r²SCAN predicts that an O atom (bonded to 1 In, 1 Ga and 1 Zn; 3.71 Å from the defect) at interstitial H (charge -1; as a hydroxyl; nearest metals Zn at 2.4 Å, Ga at 2.5 Å, In at 2.6 Å, In at 2.7 Å and Zn at 3.0 Å) in amorphous InGaZnO4 (cooled at 3 K/ps) (remark: such values missed their lab check; a learned potential made the glass; it may ionize in a larger cell; metals trap two of the electrons, and in HSE06 such forms are almost never as stable as charge +1; includes a lasting rearrangement of the glass) has a nuclear quadrupole coupling constant C_Q of ¹⁷O of 3.32 MHz and an asymmetry parameter of the nuclear quadrupole interaction of 0.70.